NbMoSe₃S (space group P3m1) by r2SCAN+rVV10 -> total density of states (TDOS) at E_F 0.475 states/eV per atom
3C-SiC, shear strain of +3.6% between the [001] and [110] directions by r2SCAN meta-GGA -> direction-averaged hole mass m_h (harmonic mean) 0.500 m_e, strain energy 10.91 meV atom⁻¹, stress in shear 9.393 GPa [expt.: unstrained SiC (3C, F-43m): hole mass = 0.45 m_e]
BiSbS₃, nanosheet, lattice fixed to that of BiSbSe₃ by DFT (PBEsol) -> lowest optical-branch frequency at the BZ center (negative for an imaginary mode) 43.88 cm-1
Sn₂Ge₂SSe₃ (space group Pm), P = 2 GPa by PBEsol0 -> calculated energy gap 1.45 eV
Sr₃CoCrO₆ (space group R3̄c) by r2SCAN meta-GGA -> highest spin moment of any atom 2.850 μB
FeAl₂ (space group I4/mmm), lattice fixed to that of RuAl₂ by DFT (PBEsol) (remark: without LO-TO splitting) -> highest-frequency Γ mode without LO–TO splitting 426 cm-1
Zn₄InGaO₇ (space group P6₃/mmc), (0001)-plane biaxial strain: -2.4% by r2SCAN meta-GGA -> electron effective mass 0.21 m_e
PbSrZr2O6 (space group Amm2) by HSE06@PBE -> calculated direct gap E_g,dir 5.082 eV